Calculations on orthorhombic Cs$_4$F$_3$Br (Pmmm, No. 47) with DFT-HSE06 yield a ΔE$_f$ of -2.5 eV atom⁻¹.

With DFT-r2SCAN, we obtain for Pb2FeMoO6 (I4/m) a ΔE$_f$ of -1.7 eV atom⁻¹.

With DFT-PBEsol, we obtain for K8NaLi3As4 (Imm2) a ΔE$_f$ of -0.4 eV atom⁻¹.

With DFT-PBEsol, we obtain for orthorhombic NbRuIrCu (Pmmm, No. 47) a ΔE$_f$ of -0.2 eV atom⁻¹.

Calculations on Sn6SSe2Te3 (C2/m) with DFT-r2SCAN yield a ΔE$_f$ of -0.3 eV atom⁻¹.

Calculations on trigonal ordered Hf$_{0.5}$Zr$_{0.5}$MoN$_2$ (P3m1, No. 156) with HSE06+D3(BJ) (remark: doubtful: it includes the strain energy of another functional's geometry) yield a ΔE$_f$ of -0.8 eV atom⁻¹.

Calculations on orthorhombic WCrMn (Imma, No. 74) with PET-OMat-S (machine-learned potential) yield a ΔE$_f$ of 0.0 eV atom⁻¹.

With rev-vdW-DF2, we obtain for monoclinic AuPTe$_2$ (Pm, No. 6) a ΔE$_f$ of 0.2 eV atom⁻¹.

With rev-vdW-DF2, we obtain for monoclinic As$_2$Te$_3$ (C2/m, No. 12) (remark: doubtful: it relaxed to a cell whose proportions differ from the given one's by over 8%) a ΔE$_f$ of 0.0 eV atom⁻¹. Experiment gives As2Te3 (monoclinic, C2/m) a formation enthalpy of -37.7 kJ/mol (298.15 K).

With DFT-r2SCAN, we obtain for rhombohedral ordered SnS$_{0.4}$Se$_{0.2}$Te$_{0.4}$ (R-3m, No. 166) a ΔE$_f$ of -0.3 eV atom⁻¹.

Calculations on trigonal Sb$_2$CuTe$_4$ (P3m1, No. 156) with OFR2 (remark: doubtful: it includes the strain energy of another functional's geometry) yield a ΔE$_f$ of 0.0 eV atom⁻¹.

Calculations on Mg2V3O8 (C2/m) with DFT-HSE06 yield a ΔE$_f$ of -2.7 eV atom⁻¹.

With AM05, we obtain for orthorhombic Sc$_2$TaCo$_2$ (Cmmm, No. 65) (remark: doubtful: it includes the strain energy of another functional's geometry) a ΔE$_f$ of -0.2 eV atom⁻¹.

With DFT-r2SCAN, we obtain for Fe2Ni9As (P4/mmm) a ΔE$_f$ of -0.1 eV atom⁻¹.

Calculations on UFe4Si4 (I4/m) with SevenNet-0 (machine-learned potential) (remark: not the ground state) yield a ΔE$_f$ of -0.5 eV atom⁻¹.

With DFT-r2SCAN, we obtain for trigonal ordered Cd$_{0.125}$Hg$_{0.875}$S$_{0.625}$Se$_{0.375}$ (P3m1, No. 156) (remark: doubtful) a ΔE$_f$ of -0.3 eV atom⁻¹.